DFT-HSE06 run on monoclinic ZrO2 (P21/c), Be on Zr's site, charge -1, spin 1/2, about C1 symmetry, nucleus: Zr with 7 O at 2.03 to 2.38 Å, 2.12 Å from the atom with the most spin (remark: this charge is never the stable one; the isotropic part is numerically unsure by about 3 MHz; the isotropic part lacks core polarization) finished: ⁹¹Zr isotropic hyperfine coupling constant = 21.0 MHz